{"formula": "orthorhombic VNb₃CN₃", "sg": "Pmm2", "case": "+1% uniaxial strain along [010]", "xc": "PBE", "atomic volume [Å³/atom]": 10.5}
{"formula": "cubic ordered SrSe₀.₂₅S₀.₇₅", "sg": "Pm-3m", "xc": "PBEsol", "atomic volume [Å³/atom]": 27.5}
{"formula": "hexagonal Ag₃Cl₂Br", "sg": "P-6m2", "xc": "PBE", "atomic volume [Å³/atom]": 23.3}
{"formula": "monoclinic AlGa₃PAs₃", "sg": "Cm", "xc": "GFN1-xTB (tight binding)", "atomic volume [Å³/atom]": 23.0}
{"formula": "rhombohedral ordered AlP₀.₅As₀.₅", "sg": "R3m", "xc": "PET-OMat-S (machine-learned potential)", "atomic volume [Å³/atom]": 22.2}
{"formula": "tetragonal ordered Mg₀.₅Zn₀.₅O", "sg": "P-4m2", "case": "-2.4% biaxial strain in the (110) plane", "xc": "rigid-ion Morse (force field)", "atomic volume [Å³/atom]": 11.7}
{"formula": "orthorhombic TiZr₂MoSi₈", "sg": "Amm2", "xc": "MACE-MPA-0 (machine-learned potential)", "atomic volume [Å³/atom]": 15.5}
{"formula": "rhombohedral Ag₅Ge₂", "sg": "R-3m", "xc": "PBEsol", "atomic volume [Å³/atom]": 17.8}
{"formula": "monoclinic LiAgH₂O₂", "sg": "Pm", "case": "at 12 GPa", "xc": "PET-OMat-S (machine-learned potential)", "atomic volume [Å³/atom]": 8.7}
{"formula": "tetragonal Al₅CuMoW", "sg": "P4/mmm", "case": "+1.6% biaxial strain in the (001) plane", "xc": "EAM (force field)", "atomic volume [Å³/atom]": 16.3}
{"formula": "orthorhombic NbZrHfN₃", "sg": "Imm2", "xc": "PET-OMAD-S (machine-learned potential)", "atomic volume [Å³/atom]": 11.2}
{"formula": "CuAu-ordered In₀.₅Ga₀.₅P", "case": "+1% biaxial strain in the (001) plane", "xc": "PET-OMat-S (machine-learned potential)", "atomic volume [Å³/atom]": 23.8}
{"formula": "cubic Hg₃As₂", "sg": "Pn-3m", "xc": "PBEsol", "atomic volume [Å³/atom]": 26.6}
{"formula": "Pb3CdSn2S6", "sg": "Cmmm", "case": "+1.5% biaxial strain in the (100) plane", "xc": "PBEsol", "atomic volume [Å³/atom]": 24.8}
{"formula": "orthorhombic SnZrSr₂O₆", "sg": "Amm2", "case": "at 2 GPa", "xc": "PBEsol", "atomic volume [Å³/atom]": 13.6}
{"formula": "monoclinic ordered Sn₀.₅Ge₀.₅O₂", "sg": "P2/c", "case": "-1% biaxial strain in the (001) plane", "xc": "PBE", "atomic volume [Å³/atom]": 10.8}
{"formula": "L21 Ni₂MnSi", "xc": "PBEsol", "atomic volume [Å³/atom]": 11.1}
{"formula": "trigonal MnCrSe₂", "sg": "P-3m1", "case": "at 10 GPa", "xc": "LDA", "remark": "not the ground state", "atomic volume [Å³/atom]": 15.1}
{"formula": "orthorhombic GaInAsSb", "sg": "Pmm2", "case": "+2.4% uniaxial strain along [100]", "xc": "PBEsol", "atomic volume [Å³/atom]": 28.7}
{"formula": "rhombohedral MnLiF₃", "sg": "R-3", "case": "-0.5% biaxial strain in the (11-20) plane", "xc": "r²SCAN", "atomic volume [Å³/atom]": 10.9}
{"formula": "rhombohedral Ca₂P", "sg": "R-3m", "case": "-0.5% biaxial strain in the (0001) plane", "xc": "r2SCAN+D3(BJ)", "atomic volume [Å³/atom]": 34.0}
{"formula": "GeSi2O6", "sg": "C2", "case": "+0.5% biaxial strain in the (100) plane", "xc": "PBE", "atomic volume [Å³/atom]": 13.8}
{"formula": "HfTiSi2", "sg": "P21/m", "case": "+1% uniaxial strain along [010]", "xc": "PET-OMat-S (machine-learned potential)", "atomic volume [Å³/atom]": 16.2}
{"formula": "monoclinic InMgSe₂I", "sg": "P2/m", "xc": "PBE+D3(BJ)", "atomic volume [Å³/atom]": 28.9}